- ordered Hf0.5Zr0.5N [C2/m]: DFT-PBE Debye characteristic temperature from elastic data 555.5 K
- ordered Mg0.5Zn0.5O [P4/mmm]: MACE-MPA-0 (machine-learned potential) Debye characteristic temperature from elastic data 638.7 K
- RuFe [P4/mmm]: DFT-PBEsol Debye characteristic temperature from elastic data 592.5 K
- GaIn2Sb3 [Imm2]: MACE-MPA-0 (machine-learned potential) Debye characteristic temperature from elastic data 198.7 K
- Ga2ScInO6 [R3]: DFT-PBEsol Debye characteristic temperature from elastic data 544.8 K
- NbWSi4 [P-1]: DFT-r2SCAN Debye characteristic temperature from elastic data 643.6 K
- ordered Cd0.4Zn0.6Se0.8Te0.2 [Imm2]: DFT-PBE Debye characteristic temperature from elastic data 215.2 K
- ordered HgTe0.5S0.5 [P-4m2]: Stillinger-Weber (force field) Debye characteristic temperature from elastic data 156.3 K
- Cu2GaAlO4 [Pnnm]: MACE-MPA-0+D3(BJ) (machine-learned potential) Debye characteristic temperature from elastic data 507.6 K
- ordered AlP0.5As0.5 [Pmn21]: GFN1-xTB (tight binding) Debye characteristic temperature from elastic data 392.7 K
- TiNb2N3 [Cmcm]: DFT-PBEsol Debye characteristic temperature from elastic data 769.2 K
- ordered Al0.5InGa0.5O3 [R3]: DFT-PBEsol Debye characteristic temperature from elastic data 547.6 K
- ordered InSe0.25S0.75 [Pm-3m]: DFT-PBEsol Debye characteristic temperature from elastic data 191.0 K
- CaCdMgO3 [C2/m]: SevenNet-0 (machine-learned potential) Debye characteristic temperature from elastic data 387.4 K
- Ga3PAsSb [Imm2]: PET-OMAD-S (machine-learned potential) Debye characteristic temperature from elastic data 302.2 K
- SnSi3O8 [P2]: rigid-ion Morse (force field) (remark: doubtful: it relaxed to a cell whose proportions differ from the given one's by over 8%) Debye characteristic temperature from elastic data 548.4 K
- CdHgScNa [P4mm]: DFT-PBEsol Debye characteristic temperature from elastic data 194.2 K
- ordered PbSe0.25S0.75 [Pm-3m]: DFT-PBE Debye characteristic temperature from elastic data 213.8 K
- ordered Sn0.5Si0.5O2 [C2]: SevenNet-0 (machine-learned potential) Debye characteristic temperature from elastic data 305.2 K
- ordered Si0.25Ge0.75 [P-4m2]: MACE-MPA-0 (machine-learned potential) Debye characteristic temperature from elastic data 362.7 K
- Ti2N2O [Cmc21]: DFT-PBEsol Debye characteristic temperature from elastic data 415.0 K
- AgTiHf [I4mm]: DFT-PBEsol Debye characteristic temperature from elastic data 287.9 K
- ordered In0.5AlGa0.5O3 [R3]: MACE-MPA-0+D3(BJ) (machine-learned potential) Debye characteristic temperature from elastic data 655.6 K
- Ge4TeS3 [Pm-3m]: PET-MAD-S 1.6 (machine-learned potential) Debye characteristic temperature from elastic data 310.1 K